{"formula": "VCoSb", "sg": "F-43m", "xc": "DFT-r2SCAN", "imaginary part of the interband dielectric function averaged over 800–2500 nm": 13.4, "mean absorption cross section per unit volume of a small sphere in water at wavelengths from 700 to 1350 nm [μm² per μm³]": 3.3, "mean absorption cross section per unit volume of a small sphere in water at wavelengths from 400 to 700 nm [μm² per μm³]": 9.1}
{"formula": "orthorhombic vanadium(III) phosphate", "sg": "Cmcm", "xc": "DFT-HSE06", "phonon mean free path at 50% cumulative lattice thermal conductivity at 300 K (BTE, HSE06) [nm]": 47.8, "fraction of the scattering of heat-carrying phonons arising from four-phonon (4ph) processes in an HSE06 Boltzmann transport calculation at 300 K [%]": 3.1, "HSE06 lattice thermal conductivity for 50 nm grains normalized to the bulk value at 300 K [%]": 48}
{"formula": "Au3Sr7", "sg": "P6_3mc", "xc": "DFT-r2SCAN", "bulk modulus K [GPa]": 23}
{"formula": "Al2As3In", "sg": "P3m1", "xc": "r2SCANh", "volume per atom [Å3/atom]": 24}
{"formula": "Ga2Ni6Y3", "sg": "Im-3m", "xc": "DFT-r2SCAN", "magnetic moment per atom [Bohr magnetons per atom]": 0.0}
{"formula": "In3O2Y9", "sg": "P-3m1", "xc": "DFT-r2SCAN", "volume per atom [Å3/atom]": 24}
{"formula": "ordered Mg0.25Hg0.75Se", "sg": "I-42m", "xc": "r2SCAN+rVV10", "volume per atom [Å3/atom]": 28}
{"formula": "Ag2Ga2Te3S", "sg": "C2", "xc": "HSEsol", "calculated band gap [eV]": 1.4}
{"formula": "AGGS", "sg": "P1", "xc": "DFT-HSE06", "calculated direct band gap [eV]": 2.65, "experiment": "AgGaGeS4 (Fdd2): band gap = 2.8 eV"}
{"formula": "CdMg2S3", "sg": "Fdd2", "xc": "DFT-r2SCAN", "mass density [g/cm³]": 3.03, "ΔE vs. competing phases [meV/atom]": 21, "cohesive energy per atom [eV/atom]": 3.59}
{"formula": "corundum-type rhodium(III) oxide", "xc": "DFT-r2SCAN", "bulk modulus K [GPa]": 251}
{"formula": "ruthenium tetraphosphide", "sg": "P2_1/c", "xc": "DFT-r2SCAN", "mass density [g/cm³]": 4.73, "ΔE vs. competing phases [meV/atom]": 10, "cohesive energy per atom [eV/atom]": 4.49, "experiment": "RuP4 (r (CdP4 type), P21/c): density = 4.86 g/cm³ (298 K, X-ray density)"}